DFT-r2SCAN gives Cd replacing Ga neighboring O replacing P in gallium phosphide (charge -2, atom: O with 2 Ga at 1.87 Å and 1 Cd at 2.32 Å, part of the defect) an O Bader charge q (ground state) of -1.19 e.